According to rev-vdW-DF2, Zr at the coherent Cu(111)/bilayer h-BN interface (solute coverage 1 atom per 0.66 nm², 1:1 coincidence cell, 0° rotation, BN strained 0.7% and 0.7%) (remark: not checked against measurements; an idealized interface, with no sites tried inside the BN) has a segregation energy at the most stable site, relative to a substitutional site in bulk Cu (negative = favorable segregation) of -0.36 eV. At the PBEsol on r2SCAN geometries level, interstitial Sc in Ta5N6 (P63/mcm) (remark: not checked against measurements) shows a solution energy of Sc relative to bulk Sc of -1.62 eV. At the HISS level, interstitial O near the interface of SiO2 on Si0.75Ge0.25(001) strained to Si (1.7 Å into the Si0.75Ge0.25 from interface 1, bonded to 3 Si at charge +2, bonded to 2 Si at charge 0, Fermi level at the VBM of Si0.75Ge0.25, against O2 molecules) (remark: one site in one model; not checked against measurements) shows an E_f (q = +2) of -3.74 eV and an E_f (q = 0) of -4.63 eV. At the r2SCAN+rVV10 level, the etch step (*Si)2(*SiCl)CCl → the surface without it + CCl2(g) (CCl2 leaving, with its neighbour's Cl; C in place of the reacting Si atom) on (100) silicon with a 2×1 dimer reconstruction and every dimer atom singly Cl-terminated (simulation cell of 1.18 nm²) (remark: its k-points omit Γ, so the gap may be too wide) shows a vacuum-aligned HOMO level of the starting slab of -6.22 eV and a lowest unoccupied orbital energy of the initial slab on the absolute vacuum scale of -4.77 eV. At the r2SCAN-D4//ωB97X-D3(BJ) level, the gas-phase ligand exchange MoCp2Cl2 + BH3 → MoHCp2Cl + BH2Cl (remark: not checked against measurements) shows a ΔH_rxn at 298 K of -56.6 kJ/mol. At the HSE06 on r2SCAN geometries level, Ge-substituted AlP (F-43m, 3.12% Ge occupancy on the Al site, 7.6×10²⁰ cm⁻³) (without spin-orbit coupling, periodic arrangement of neutral dopant atoms, undoped bulk r2SCAN cell dimensions) (remark: not checked against measurements) shows a computed host E_g without dopants of 2.285 eV. According to detailed balance with unit sticking on rev-vdW-DF2, CH3C(CH2)NH2 adsorbed on Co/Si-terminated CoSi2(110) (remark: this method missed its lab check on binding energies) has a log10 of the desorption rate constant in s⁻¹ at 200 °C of 1.8, a log10 of the desorption rate constant in s⁻¹ at 300 °C of 4.8 and a log10 of the desorption rate constant in s⁻¹ at 400 °C of 6.8. At the HISS level, an N vacancy with added 2 H near the interface of pseudomorphic Al0.25Ga0.75N on GaN(0001) (1.6 Å from the Al0.25Ga0.75N/Ga-face GaN(0001) interface (interface 1), on the GaN side) (remark: one site in one model; not checked against measurements) shows a total energy gain from adding 2 free H atoms, charge state +1 throughout of 4.41 eV, a total energy gain from adding 2 free H atoms, charge state 0 throughout of 4.10 eV, a total energy gain from adding 2 free H atoms, charge state -1 throughout of 4.05 eV, an E_b relative to 2 isolated H atoms (E_b > 0 if bound), E_F at midgap of GaN of 4.41 eV and a binding energy w.r.t. 2 gas-phase H atoms (positive when bound), Fermi level at the conduction band edge of GaN of 4.05 eV. At the PBE0-D3(BJ)//ωB97X-D3(BJ) level, the gas-phase ion-pair formation e⁻ + Zr(OMe)4(SMe2) → Zr(OMe)4⁻ + Me2S⁺ + e⁻ (remark: not checked against measurements) shows a thermochemical threshold E_th(0 K) of 9.32 eV. At the LAK on r2SCAN geometries level, a Ga atom (bonded to 4 O; to 5 O without the defect; 2.47 Å from the defect) at an O vacancy (charge 0; the missing O was bonded to 4 Ga; nearest metals Ga at 1.2 Å, Ga at 1.7 Å, Ga at 2.2 Å, Ga at 2.5 Å and Ga at 3.5 Å) in amorphous Ga2O3 (remark: such values missed their lab check; a learned potential made the glass) shows a ⁷¹Ga C_Q of -22.7 MHz. According to HSE06, a substitutional Mn impurity at the Zr site in m-ZrO2 (charge 0, spin 3/2, about C1 symmetry, nucleus: O with 1 Mn at 1.84 Å and 2 Zr at 2.10 to 2.18 Å, 1.84 Å from the atom with the most spin) has an isotropic hyperfine parameter a for ¹⁷O of 1.02 MHz, a ¹⁷O anisotropic HFCC A_aniso (A∥ = A_iso + 2A_aniso) of 4.90 MHz, a ¹⁷O nuclear quadrupole coupling e²Qq/h of -4.88 MHz, an EFG asymmetry parameter η of 0.31, a spin-up minus spin-down electron count in the atom's Voronoi cell of 0.011 electrons and a l = 0 projected spin population in the atom's PAW sphere of -0.001 electrons. At the LAK ΔSCF on r2SCAN geometries level, a W atom (bonded to 1 H at 1.86 Å and 10 W at 2.66 to 3.23 Å; bonded to the added H; 2.1 Å into the electrode from the electrode's outer plane) at interstitial H (3.3 Å into the electrode from the electrode's outer plane) in a stack of monoclinic HfO2(010) between W(110) electrodes with 5.6 more O per nm² (remark: atoms' shifts narrowly missed their lab check; one small model of the interface) shows a W 4f binding energy shift with respect to the same atom without the defect of 0.13 eV.